DFT results

According to evGW0@r²SCAN, CaCdV2O7 [C2] has a calculated bandgap of 5.60 eV.
At the HSE level, Pb2GeSi5 [P3m1] shows a calculated bandgap of 0.00 eV.
According to HSE, RuPd2NiGe2 [P-4m2] (+1.5% uniaxial strain along [001], other dimensions held) has a calculated bandgap of 0.00 eV.
At the HSE level, Co4AlInGaGe [Pmm2] shows a calculated bandgap of 0.00 eV.
According to HISS, YZnSn2 [P4/nmm] has a calculated bandgap of 0.00 eV.
According to TASK, KTlPb2Cl6 [R3] has a calculated bandgap of 4.47 eV.
According to GGA-PBEsol, PdRuGe [P63/mmc] has a calculated bandgap of 0.00 eV.
At the vdW-DF-cx level, SrCrF6 [R-3] shows a calculated bandgap of 0.00 eV.
At the PBE0 level, Sr2Sn [Fm-3m] shows a calculated bandgap of 1.53 eV.
According to DFT-LDA, CaMg5As4 [P-3m1] (ε_biax = -3% in the (10-10) plane) has a calculated bandgap of 0.62 eV.
At the r²SCAN level, Ti4Zr4BiSb3 [Amm2] shows a calculated bandgap of 0.00 eV.
According to vdW-DF3-opt2, copper(I) oxide (Cu2O) [Pn-3m] has a calculated bandgap of 0.60 eV. Measurements on it find a band gap of 2.0 eV (0 K).
At the HSEsol level, CaInVF6 [P312] (-2.25% strain along the [0001] axis, no transverse cell relaxation) shows a calculated bandgap of 3.12 eV.
According to DFT-LDA, NaTlO [R-3m] has a calculated bandgap of 1.15 eV.
At the GGA-PBEsol level, wurtzite AlN [P63mc] (+4.5% shear strain between [1-100] and [11-20]) shows a calculated bandgap of 4.06 eV. Measurements on unstrained AlN (2H, P63mc) find a band gap of 6.2 eV (300 K).
According to GGA-PBEsol, RbBe2F5 [C2] (+1.5% shear strain between [010] and [100]) has a calculated bandgap of 7.24 eV.
At the r²SCANh level, ordered MgP0.5As1.5 [Cmc21] shows a calculated bandgap of 1.38 eV.
At the HSE level, WSnSe3Te [P3m1] shows a calculated bandgap of 0.00 eV.
At the HSE level, ordered Na0.5Li1.5Se [P-4m2] shows a calculated bandgap of 3.92 eV.
According to LDA+SOC, K2NiF6 [Fm-3m] has a calculated bandgap of 1.55 eV.
According to HSE, FeC4O4 [Ibam] (on the lattice of RuC4O4) has a calculated bandgap of 2.72 eV.
At the M05 level, GaAl2BN4 [I-4] (at 8 GPa) shows a calculated bandgap of 5.19 eV.
At the HSE level, KTlS3 [Cmc21] (shear strain of +2.25% between the [001] and [010] directions) shows a calculated bandgap of 1.78 eV.
According to mBJ, alpha-BaZrP2O8 [C2/m] has a calculated bandgap of 5.43 eV.